1. Sc2ZrPdPt2 (C2/c), +1% biaxial strain in the (001) plane: DFT-r2SCAN longest distance from Zr to its first shell of neighbours 2.795 Å, strain normal to the (001) plane -0.825 %
2. Pt3IrSi2 (P-4m2): DFT (LDA) density of states within about 0.2 eV of the Fermi level 0.149 states/eV per atom
3. ordered Ga0.6In0.4Bi (I-4m2): r²SCAN-L density of states within about 0.2 eV of the Fermi level 0.097 states/eV per atom
4. In2Ga3As4Sb (Cm): r²SCAN+D3(BJ)-ATM electron effective mass 0.03 electron masses
5. Ba6CoNi2Ge3 (Cm): DFT (LDA) magnetic moment 0.00 μB per atom
6. K2CdSnS4 (I-42m), +1.5% biaxial strain in the (110) plane: DFT-HSE06 calculated band gap 3.10 eV; vs experiment: unstrained K2CdSnS4 (monoclinic): band gap = 2.2 eV
7. In4GaSb5 (I-4): PET-OMat-S (machine-learned potential) elastic constant C44 25.61 GPa, Poisson's ratio (Hill average) 0.289, Vickers hardness (empirical estimate) 2.807 GPa, longitudinal speed of sound in a polycrystal 3.412 km/s, transverse speed of sound in a polycrystal 1.860 km/s, elastic Debye temperature 188.5 K
8. IrRu3 (Pm-3m): DFT-r2SCAN phonon-limited resistivity at 300 K 7.8 μΩ cm
9. MgAl5 (P-62m): DFT-r2SCAN volume 16.9 Å³ per atom
10. La2PtSi2Ge (Pmm2): DFT-r2SCAN density of states within about 0.4 eV of the Fermi level 0.458 states/eV per atom, highest zone-centre vibration of the computed cell 378.4 cm⁻¹, energy of mixing from La2PtGe3 and La2PtSi3 in the Pmm2 structure -10.76 meV/atom
11. Sb2Se2Te (R-3m), -2% uniaxial strain along [0001]: rev-vdW-DF2 (remark: doubtful: the gap is so narrow that the bands may be crossed or inverted) calculated band gap 0.10 eV
12. Mg2ZnO3 (I4/mmm), +1.6% uniaxial strain along [001]: rigid-ion Morse (force field) energy relative to the unstrained cell 1.690 meV/atom, uniaxial stress, positive in tension 3.494 GPa